With PET-MAD-S 1.6 (machine-learned potential), we obtain for Pb2SSe in P3m1 a formation energy of -0.64 eV per atom.
Calculations on a sheet of TiSSe (two layers, parallel, Se over Ti) with DFT (r2SCAN) yield a density of states within about 0.2 eV of the Fermi level of 0.193 states/eV per atom.
With HSE03, we obtain for a two-dimensional crystal of WSeTe (remark: doubtful) an electron affinity of 3.20 eV.
With hybrid DFT (HSE06), we obtain for VMoSSeTe2 in P3m1 (2 + 2 superlattice) a computed band gap of 0.00 eV.
With HSE06@PBE, we obtain for Cs2SnGeI4Br2 in Pmmm (2 + 2 superlattice) a computed band gap of 1.63 eV.
Calculations on ZnSiO3 in C2/m, No. 12 with DFT (PBE) yield a formation energy of -2.04 eV per atom. In experiments on ZnSiO3 (phase not stated), the formation enthalpy is -294.6 kcal/mol (298 K).
Calculations on a two-dimensional crystal of Ga2SeS (two layers, turned 180°, S over a hollow) with r²SCAN+rVV10 (remark: doubtful) yield an electron affinity of 3.67 eV.
With DFT-LDA, we obtain for TaWN in R-3m, No. 166 (2 + 2 superlattice) a formation energy of -0.69 eV per atom.